{"compound": "SiO2(101) (α-cristobalite, 4.9 single silanols/nm²)", "system": "band of the antisymmetric N-C stretch of CH3 bonded to N (mixed with the rock of CH3 bonded to N; the 2nd highest in wavenumber of 3 such; one mode per cell) at the reacting site after the step Hf-O-H* + SiH(NMe2)3 → Hf-O-SiH(NMe2)2* + HNMe2 (earlier: HfCl4 binds at O-H and loses Cl as HCl, then H2O replaces the grafted group's Cl with OH, releasing HCl (three times)), cell covering 1.6 square nanometres", "method": "rev-vdW-DF2", "remark": "the product may have lower forms", "mean internuclear distance r of the bonds taking part in the stretch [Å]": 1.478}
{"compound": "β-Si3N4(0001) with NH2 and NH coverages of 6.0 and 6.0 nm⁻²", "system": "band of the symmetric N-H stretch of weakly hydrogen-bonded NH2 bonded to Si (one mode per cell) at the reacting site before the step N-H* + SiHCl3 → N-SiHCl2* + HCl, cell covering 1.5 square nanometres", "method": "rev-vdW-DF2", "mean internuclear distance r of the bonds taking part in the stretch [Å]": 1.021}
{"compound": "amorphous InGaZnO4 surface with 6.9 OH groups per nm²", "system": "band of the Ga-O stretch of OH bonded to Ga (the lower in wavenumber of 2 such; one mode per cell) at the reacting site before the step O-ZrCl3* + H2O → O-ZrCl2(OH)* + HCl (earlier: ZrCl4 binds at O-H and loses Cl as HCl), cell covering 1.2 square nanometres", "method": "GGA-PBEsol", "remark": "one small patch, and a learned potential made the glass; other bonds also changed, which the equation doesn't show", "mean internuclear distance r of the bonds taking part in the stretch [Å]": 1.815}
{"compound": "Si(100)-(2×1), with one H on each dimer atom", "system": "band of the antisymmetric C-H stretch of CH3 bonded to C (4 modes per cell) at the reacting site after the step Si-H* + Hf(MeCp)2Me(OMe) → Si-Hf(MeCp)2(OMe)* + CH4, 1.2 nm² cell", "method": "GGA-PBEsol", "remark": "the product may have lower forms", "mean internuclear distance r of the bonds taking part in the stretch [Å]": 1.103}
{"compound": "bare Mo(110)", "system": "band of the C-H stretch of CH3 bonded to C (the higher in wavenumber of 2 such; one mode per cell) at the reacting site after the step ZnEt2 → ZnEt* + Et*, 1.1 nm² cell", "method": "GGA-PBEsol", "remark": "the product may have lower forms", "mean internuclear distance r of the bonds taking part in the stretch [Å]": 1.101}
{"compound": "hydroxylated m-HfO2(-111) with 2.3 terminal and 2.3 bridging OH groups per nm²", "system": "band of the symmetric W-F stretch of F bonded to W (one mode per cell) at the reacting site after the step O-H* + WF6 → O-WF5* + HF, cell covering 1.3 square nanometres", "method": "r2SCAN+rVV10", "remark": "other bonds also changed, which the equation doesn't show; the product may have lower forms", "mean internuclear distance r of the bonds taking part in the stretch [Å]": 1.849, "bond-projected interatomic force constant in Cartesian coordinates [eV/Å²]": 27.1}